Calculated properties

Crystal	System	Method	Remark	Result
amorphous In-Ga-Zn oxide (In:Ga:Zn = 2:1:3)	O atom (bonded to 2 Ga and 1 Zn; 3.52 Å from the defect) at interstitial H (charge -1; as H on metal; nearest metals Zn at 1.7 Å, Ga at 1.8 Å, In at 2.6 Å, Ga at 3.0 Å and Zn at 3.0 Å)	LAK on r2SCAN geometries	such values missed their lab check; a learned potential made the glass; usually not the lowest form at this charge	quadrupole coupling C_Q of ¹⁷O 3.74 MHz
amorphous In-Ga-Zn-O (In:Ga:Zn = 10:1:1)	O atom (bonded to 3 In; 2.80 Å from the defect) at an O vacancy (charge +2; the missing O was bonded to 3 In and 1 Ga; nearest metals Ga at 2.2 Å, In at 2.3 Å, In at 2.8 Å and Ga at 3.9 Å)	r²SCAN	such values missed their lab check; a learned potential made the glass; includes a lasting rearrangement of the glass; the sign means little, as η is near 1	quadrupole coupling C_Q of ¹⁷O 2.42 MHz; field-gradient asymmetry η 0.91
amorphous ternary oxide containing indium and zinc in a mole ratio of 5 to 1	O atom (bonded to 3 In and 1 Zn; 2.68 Å from the defect) at interstitial H (charge +1; as a hydroxyl; nearest metals Zn at 2.5 Å, In at 2.6 Å, In at 2.7 Å, In at 2.9 Å and In at 3.1 Å)	LAK on r2SCAN geometries	such values missed their lab check; a learned potential made the glass	quadrupole coupling C_Q of ¹⁷O -1.15 MHz
non-crystalline In2O3	O atom (bonded to 4 In; 3.28 Å from the defect) at interstitial H (charge +1; as a hydroxyl; nearest metals In at 2.6 Å, In at 2.7 Å, In at 3.1 Å, In at 3.3 Å and In at 3.4 Å)	r²SCAN	such values missed their lab check; a learned potential made the glass; includes a lasting rearrangement of the glass	quadrupole coupling C_Q of ¹⁷O -1.85 MHz; field-gradient asymmetry η 0.84